Computed values

an isolated W adatom on a pseudomorphic Nb monolayer on Mo(110) was studied in r²SCAN+rVV10 (remark: this method missed its lab check on metal adatoms; the added element's arrangement is assumed), where its E_ads (vs. isolated atom, negative = bound) equals -5.397 eV.
Within LAK on r²SCAN geometries, an In atom (neighbours O at 2.02, 2.06, 2.15, 2.15 and 2.34 Å; nearest metal Ga at 3.11 Å; 4.47 Å from the defect) at an O vacancy (charge +1; the missing O was bonded to 1 Ga and 3 Zn; nearest metals Ga at 1.8 Å, Zn at 2.5 Å, Zn at 2.5 Å, Zn at 2.7 Å and Zn at 3.7 Å) in low-density a-InGaZnO4 model with ρ = 5.24 g·cm⁻³ (remark: a learned potential made the glass; this form is never the stable one in HSE06) is found to have a spin-up minus spin-down s-electron count in the atomic PAW sphere of 0.002 electrons, a spin-up minus spin-down p occupancy of the atom's PAW sphere of 0.002 electrons and an atomic d spin population ρd within the PAW radius of 0.001 electrons.
The reaction O-H* + SiMe3(NMe2) → O-SiMe3* + HNMe2 (first ligand exchange) on hydroxylated wurtzite ZnO(10-10), with 3.0 terminal OH, 3.0 bridging OH and 3.0 H2O per nm² (A = 1.34 nm² per surface cell) was studied in ωB97M-V//r²SCAN+rVV10 (remark: not checked against measurements), where its adsorption energy prior to reaction, negative for binding equals -0.72 eV, its ΔE_rxn from the separated reactants to the separated products equals -0.49 eV, its energy change from the separated reactants to the separated products, at the energetically preferred site found equals -0.90 eV, its reaction energy excluding product desorption (separated reactants to adsorbed products) equals -0.94 eV and its desorption energy of the gas-phase product equals 0.45 eV.
the aqueous cleavage of the Ge-O bond of GeH2(SiH3)-OH (a cluster model of SiGe) by OH⁻ (associative pathway, 3 additional explicit waters, etchant concentration 1 mol/L) was studied in ωB97M-V/C-PCM//B3LYP-D4 (remark: this method missed its lab check), where its reactant-complex free energy at 25 °C, referenced to the free reactants equals 9.3 kJ mol⁻¹, its activation free energy ΔG‡ from the isolated reactants to TS1 at 25 °C (H transfer with formation of the Ge-O bond) equals 35.6 kJ mol⁻¹, its Gibbs free energy change for forming the intermediate adduct from the separated reactants at 25 °C equals 24.4 kJ mol⁻¹, its Gibbs free energy of TS2 (Ge–O bond cleavage with H transfer) relative to the separated reactants at 25 °C equals 35.0 kJ mol⁻¹ and its relative free energy of the product complex (PC) at 25 °C, with the sum of the isolated reactants set to zero equals 10.5 kJ mol⁻¹.
the H-loss channel forming WCl4⁻ in DEA to gaseous WHCl4 was studied in B2GP-PLYP-D3(BJ)//ωB97X-D3(BJ) (remark: not checked against measurements), where its reaction threshold energy from thermochemistry at 0 K equals -0.22 eV.
Brittle cleavage along a (111) sheet of Ge solutes occupying Ag lattice sites in Ag (space group Fm-3m) (3.42 Ge atoms/nm² (1 per 4 primitive surface cells), charge-neutral supercell, cleaved between atomic layers 2.37 Å apart) was studied in r²SCAN (remark: not checked against measurements), where its relaxed work of separation W_sep (both surfaces combined) equals 1.669 J m-2.
One Ne atom in hybrid organosilica glass (SiCOH) with CH2 substituted for one in four bridging oxygens (simulation cell Si32C16O48H32) was studied in transition-state theory on rev-vdW-DF2 on r²SCAN+rVV10 geometries (remark: not checked against measurements; the glass is a bond-switching model; uncertain by an order of magnitude or more; a real film may be far more permeable), where its common logarithm of the infinite-dilution permeability in mol m⁻¹ s⁻¹ Pa⁻¹ at T = 25 °C (median of 5 supercells) equals -19.2, its common logarithm of the infinite-dilution permeability in mol m⁻¹ s⁻¹ Pa⁻¹ at T = 200 °C (median of 5 supercells) equals -17.0 and its common logarithm of the infinite-dilution permeability in mol m⁻¹ s⁻¹ Pa⁻¹ at T = 400 °C (median of 5 supercells) equals -15.8.
Within HSE06, a manganese-for-tin substitution in rutile SnO2 (remark: less sure for a partly filled d or f shell; the carriers may be the host's own; a charge may not be stable; the host's gap may be too narrow; this method missed its lab check) is found to have a donor level (+/0) above Ev of 0.31 eV and a donor ionization energy (+/0) of 2.55 eV.
Within r²SCAN, TaRuB (space group Pmma) (r2SCAN structure, axes b < c < a) is found to have an average Fermi velocity of 3.70 ×10⁵ m/s.
Within r²SCAN, an O atom (bonded to 4 In; 3.03 Å from the defect) at an O vacancy holding one H (charge -1; as H on metal; the missing O was bonded to 3 In; nearest metals In at 2.1 Å, In at 2.4 Å, In at 2.5 Å, In at 3.2 Å and In at 3.6 Å) in In2O3 in the amorphous state (remark: such values missed their lab check; a learned potential made the glass; it may ionize in a larger cell; metals trap two of the electrons, and in HSE06 such forms are almost never as stable as charge +1; includes a lasting rearrangement of the glass) is found to have a C_Q (e²qQ/h) of ¹⁷O of -2.81 MHz and a quadrupolar asymmetry of 0.19.
Within r²SCAN+rVV10, SiMe2Cl2 adsorbed on Ru(0001), with a quarter layer of O in hcp hollows (2×2) (coverage 0.99 per nm², intact) (remark: at best metastable, as a reacted form is lower in r2SCAN+rVV10) is found to have a deformation energy of the surface of 0.03 eV, a deformation energy of the adsorbate of 0.08 eV, an adsorbate-surface interaction energy E_int at the adsorbed geometry of -1.06 eV and a ΔEc,nl on adsorption (nonlocal dispersion term) of -0.49 eV.
Ti in the symmetric tilt Σ3(112)/[1-10] GB of fcc Cu (solute concentration at the boundary of 1 atom/0.63 nm²) was studied in RPBE (remark: only its sign in r2SCAN was checked against measurements), where its Rice-Wang embrittlement energy per solute atom, signed negative for embrittlers and positive for cohesion enhancers, solute at its lowest-energy site on either fracture surface equals 0.05 eV.
Within r²SCAN, substitutional Mo on the Ru site in amorphous Ru70Ta30 (site average) (remark: a learned potential made the glass) is found to have a QTAIM charge of Mo of 0.43 e, an atomic volume of Mo from Bader analysis of 13.9 Å³, a Mo magmom of 0.0 μ_B and a nearest-neighbor distance of Mo of 2.48 Å.
The reaction Mo(CO)6 → Mo(CO)5* + CO at a full inhibitor layer of bis(dimethylamino)dimethylsilane (bound by SiMe2(NMe2)2 + H* → SiC4H12N* + C2H7N; 2.1 per nm²) on OH-terminated amorphous SiO2 (4.1 OH nm⁻²) (1.45 nm² slab cell, gas phase at 10 Pa) was studied in transition-state theory on r²SCAN+rVV10 (remark: not checked against measurements; one patch of a glass that a learned potential made; the slab has a lower form; with estimated vibrations), where its common logarithm of the net per-site reaction rate in s⁻¹ at 150 °C, competition from other reactions ignored equals -12.8, its common logarithm of the net per-site reaction rate in s⁻¹ at 250 °C, competition from other reactions ignored equals -10.4 and its common logarithm of the net per-site reaction rate in s⁻¹ at 350 °C, competition from other reactions ignored equals -8.7.
Within LAK on r²SCAN geometries, SiGe (F-43m) with Sn replacing 3.12% of the Si atoms (7.3×10²⁰ cm⁻³) (ordered alloy, periodic dopants in charge state q = 0, undoped lattice parameters from r2SCAN, w/o SOC) (remark: not checked against measurements) is found to have a dopant scattering strength for electrons 0.04 eV from the band edge at scattering vector 0.57 Å⁻¹, as rms matrix element times cell volume of 21 eV Å³.
Within r²SCAN ΔSCF, an O atom (neighbours Ga at 1.88 Å (which has 4 O), Ga at 1.91 Å (6 O), Zn at 1.94 Å (4 O); 2.53 Å from the defect) at interstitial H (charge -1; as H on metal; nearest metals Ga at 1.5 Å, Ga at 2.0 Å, Ga at 3.2 Å, Zn at 3.3 Å and Ga at 3.6 Å) in amorphous Ga-Zn-O with Ga:Zn = 5:1 (remark: not checked against measurements; a learned potential made the glass; usually not the lowest form at this charge; includes a lasting rearrangement of the glass; without the cell's charged background, about 0.2 eV higher per unit of positive charge) is found to have an O 1s core-level binding energy shift relative to the O average in the defect-free film of -0.88 eV.